{"formula": "MoSe₂/H-WSTe heterobilayer (AbA CbC stacking, Janus layer Te–W–S, all listed bottom to top)", "case": "sites lettered from the bottom, anions in capitals, strained to a common lattice", "xc": "r2SCAN+rVV10", "remark": "not checked against measurements", "E_v(Γ) vs. top-surface vacuum level [eV]": -5.955, "layer 1 contribution to the VBM (layers counted from the bottom) [%]": 2, "layer 2 contribution to the VBM (layers counted from the bottom) [%]": 98, "E_CBM(K) − E_vac (top side) [eV]": -5.421, "CBM weight on layer 1 from the bottom [%]": 100, "CBM weight on layer 2 from the bottom [%]": 0.00}
{"formula": "oxygen vacancy (V_O) in amorphous gallium zinc oxide with Ga:Zn = 5:1", "case": "174-atom sample no. 3, Fermi level at the conduction band minimum, against ½O2", "xc": "HISS", "remark": "a learned potential made the glass; not checked against measurements; the highest saddle's energy is only estimated; corrected for the glass's own relaxation", "formation plus migration energy for long-range diffusion, from the lowest-energy site, charge state +2 [eV]": 5.73}
{"formula": "gas-phase reaction WO(OEt)4 → WO(OEt)3 + OEt", "xc": "a collision-limit estimate on ωB97M(2)//PBE0-D3(BJ)", "remark": "not checked against measurements", "log10 of an upper bound on the high-pressure rate constant in s⁻¹ at 200 °C": -20.3, "log10 of an upper bound on the high-pressure rate constant in s⁻¹ at 300 °C": -13.1, "log10 of an upper bound on the high-pressure rate constant in s⁻¹ at 400 °C": -8.0}
{"formula": "Cu₂O(100) model of the Cu native oxide, with 5.6 bridging OH sites per nm²", "case": "reaction O-H* + RuO4 → O-RuO3(OH)*, 1.43 nm² cell", "xc": "optB88-vdW//r2SCAN+rVV10", "remark": "r2SCAN+rVV10 missed its lab check on barriers; a lower path may exist; a structure isn't fully relaxed; its electronic state is in doubt; the path was followed in a higher electronic state", "apparent activation energy relative to the separated reactants [eV]": -0.75}
{"formula": "O vacancy with added 2 H near the interface of SiO2 on the polar faces of 4H-SiC", "case": "0.9 Å into the amorphous SiO2 from interface 1, the Si face, (0001), of 4H-SiC against SiO2", "xc": "HSE06", "remark": "one site in one model; one charge is only metastable; the passivant doesn't stay bonded at the defect; this method missed its lab check", "ε(+4/+2) − E_VBM, 4H-SiC [eV]": -0.48, "ε(+3/+2) − E_VBM, 4H-SiC [eV]": -1.39}
{"formula": "the gas-phase reaction NbOI3 → NbOI2 + I", "xc": "PBE0-D3(BJ)", "remark": "not checked against measurements", "bond dissociation enthalpy at 298 K [kJ/mol]": 293.5, "ΔS(298 K, 1 bar) for the reaction [J/(mol K)]": 151}
{"formula": "gaseous Mg(OEt)", "case": "name: ethoxomagnesium", "xc": "ωB97M-V without VV10//ωB97X-D3(BJ)", "total dipole moment [D]": 1.87}
{"formula": "ZnO in the flat-layer P6_3/mmc-type hexagonal structure (planarity imposed), 16.7% of cation sites occupied by Mg", "case": "clamped to the wurtzite phase's (0001) plane at +3% biaxial strain, one quasi-random Zn40Mg8O48 cell", "xc": "r2SCAN+rVV10", "ECN(Zn)": 3.8, "mean interatomic distance from Zn to its bonded neighbors [angstrom]": 1.961, "ECN(Mg)": 4.3, "mean interatomic distance from Mg to its bonded neighbors [angstrom]": 1.981, "ECN(O)": 3.9, "mean interatomic distance from O to its bonded neighbors [angstrom]": 1.965}
{"formula": "Rh_5/θ-TaN(0001) with 1 ML NH occupying the next N sites", "case": "lowest flat-lying form", "xc": "PBEsol", "remark": "a lower flat form between the capping groups may have been missed; an idealized termination", "closest Rh···Rh contact within the cluster [angstrom]": 2.32, "shortest bond length to surface H [angstrom]": 2.12, "overall charge state of the cluster from Bader charge analysis [e]": -0.30, "cluster net spin magnetic moment from Hirshfeld analysis [μB]": 5.8, "metal–support adhesion energy of the whole cluster, with the free cluster held in its adsorbed shape (positive if bound) [eV]": 1.26}
{"formula": "interstitial F at the 52.2° Σ75 asymmetric GB in bcc Mo with (3 4̄ 0)/(2 1̄1 10) planes", "case": "site ranked 41 of 129 from the most stable by a learned potential, 0.67 solute atoms per nm²", "xc": "PBEsol", "remark": "not checked against measurements; it moved off that site as it relaxed", "segregation energy vs. lowest-energy bulk site in Mo (E_seg < 0: bound) [eV]": -2.29}
{"formula": "wurtzite AlN with 25% Be and 25% Sn on the cation sublattice", "case": "stress-free, one quasi-random Al24Be12Sn12N48 cell", "xc": "HSE06", "static k value perpendicular to the c-axis at fixed strain": 10.29, "static dielectric constant along c at fixed strain": 11.92}
{"formula": "PdGe", "sg": "Pnma", "case": "slip by [100] on (010), between atomic planes 1.78 Å apart, axes b < a < c", "xc": "PBEsol on r2SCAN geometries", "remark": "not checked against measurements", "γ_us (normal relaxation only) [mJ/m²]": 1317}
{"formula": "pristine (100) surface of TiN", "case": "reaction [C2H3O2]* + Hf(NMe2)4 → NMe2* + [C2H3O2]Hf(NMe2)3* (Hf(NMe2)4 = tetrakis(dimethylamido)hafnium) at a full inhibitor layer of acetic acid (bound by AcOH → C2H3O2* + ½ H2; 5.6 per nm²), 1.78 nm² cell, gas at 10 Pa", "xc": "transition-state theory on r2SCAN+rVV10", "remark": "not checked against measurements; from a constrained structure, not a true saddle; its electronic state is in doubt; the final products' energy is unknown; with estimated vibrations", "log10 of the net turnover frequency in s⁻¹ at 150 °C, neglecting competing reactions": -39.4, "log10 of the net turnover frequency in s⁻¹ at 250 °C, neglecting competing reactions": -33.3, "log10 of the net turnover frequency in s⁻¹ at 350 °C, neglecting competing reactions": -29.1}
{"formula": "W at the Σ11 (113)[11̄0] symmetric tilt grain boundary in fcc Ir", "case": "substituting for Ir, 1.17 solute atoms per nm²", "xc": "LAK + Landauer transport", "remark": "the same calculation in r2SCAN missed its lab check on pure metals' clean boundaries; may not be converged", "change in specific resistance relative to the clean grain boundary [fΩ m²]": 0.072, "specific resistance [fΩ m²]": 0.370, "mean electron reflection probability [%]": 42.6, "conductance per area from the Landauer formula [×10¹⁵ S/m²]": 1.151}
{"formula": "O at an interstitial site in amorphous In-Ga oxide (In:Ga = 2:1 at. ratio)", "case": "at a site where it rests at charge 0 as a peroxide ion, with O bonded to In at 2.15 Å, In at 2.15 Å, and O bonded to Ga at 1.93 Å, In at 2.30 Å, Fermi level at the conduction band minimum, against ½O2", "xc": "HSE06 (relaxed in HSE06)", "remark": "a learned potential made the glass; not checked against measurements, and a related check on crystals missed; one site in one model", "formation energy of the defect in the 0 charge state [eV]": 1.16, "formation energy of the defect in the -1 charge state [eV]": 1.18, "formation energy of the defect in the -2 charge state [eV]": 0.08}
{"formula": "zinc-blende GaSb", "sg": "F-43m", "case": "Mo on Ga's site", "xc": "HSE06", "remark": "an unsure finite-size correction; spin-orbit coupling matters here, and is left out; less sure for a partly filled d or f shell", "trap level E_t − E_v (0/+1) [eV]": 0.25, "trap depth E_c − E_t (0/+1) [eV]": 0.63, "trap level E_t − E_v (-1/0) [eV]": 0.70, "trap depth E_c − E_t (-1/0) [eV]": 0.18}
{"formula": "hexagonal niobium diboride", "xc": "RPBE//rev-vdW-DF2", "remark": "not checked against measurements", "formation enthalpy at 298 K including harmonic vibrational contributions [eV/atom]": -0.727}
{"formula": "a-InGaZnO (In:Ga:Zn = 3:2:1)", "case": "In atom (bonded to 6 O at 2.12 to 2.27 Å), defect-free, quenched sample 2", "xc": "r²SCAN", "remark": "such values missed their lab check, which had only other elements; a learned potential made the glass", "¹¹⁵In NMR quadrupolar coupling parameter C_Q [MHz]": 157, "electric field gradient asymmetry parameter": 0.81}
{"formula": "Ag(NH₃) + Cl channel of gas-phase AgCl(NH₃) dissociation", "xc": "B2GP-PLYP-D3(BJ)//ωB97X-D3(BJ)", "remark": "not checked against measurements", "dissociation energy at 0 K [eV]": 4.15}
{"formula": "the gas-phase protolysis SiH2Cl2 + HCOOH → SiHCl2OCHO + H2", "xc": "ωB97X-D3(BJ)", "activation entropy ΔS‡ at 298 K and 1 bar for the singlet pathway from isolated reactants [J/(mol K)]": -167.1, "zero-point energy of the singlet transition state relative to the separated reactants [kJ/mol]": -2.4}
{"formula": "HF* → F* + H* on Al/Co-terminated CoAl(110)", "xc": "harmonic transition-state theory on optB88-vdW//rev-vdW-DF2", "remark": "the same calculation in rev-vdW-DF2 missed its lab check on barriers", "base-10 logarithm of the forward reaction rate constant in s⁻¹ at 200 °C": 11.4, "base-10 logarithm of the forward reaction rate constant in s⁻¹ at 300 °C": 11.4, "base-10 logarithm of the forward reaction rate constant in s⁻¹ at 400 °C": 11.5, "log10 of the reverse rate coefficient in s⁻¹ per surface site at 300 °C, for unit coverages of the reacting species": 0.0, "log10 of the reactive sticking coefficient at 300 °C": -0.4}
{"formula": "underdense amorphous InGaZnO₄ of density 5.53 g/cm³", "case": "O atom (bonded to 1 In, 1 Ga and 1 Zn; 2.73 Å from the defect) at an O vacancy (charge 0; the missing O was bonded to 1 Ga and 2 Zn; nearest metals Zn at 1.7 Å, Ga at 1.9 Å, Zn at 2.5 Å, Zn at 3.3 Å and Ga at 3.8 Å)", "xc": "LAK on r2SCAN geometries", "remark": "such values missed their lab check; a learned potential made the glass; it may ionize in a larger cell", "¹⁷O quadrupolar coupling constant C_Q [MHz]": 5.01}
{"formula": "gaseous AlI3", "case": "name: aluminium triiodide", "xc": "ωB97X-D3(BJ)", "zero-point energy E_ZP [eV]": 0.085}
{"formula": "bcc tungsten with its (110) face coated by a thin layer of melt-quenched SiO₂", "case": "layer of 40 atoms per nm², mean of 2 samples, 114 Å² surface cell", "xc": "PBEsol + SOC + Boltzmann transport", "remark": "the same calculation in r2SCAN missed its lab check; a learned potential made the layer", "1 - p (0 for a specular surface)": 0.683, "direction-averaged (ρ − ρ_bulk)·d per surface of a thick film [μΩ cm nm]": 10.77, "excess resistivity × film thickness per surface, thick-film limit, for current flow along [001] [μΩ cm nm]": 12.71, "excess resistivity × film thickness per surface, thick-film limit, for current flow along [11̄0] [μΩ cm nm]": 8.83}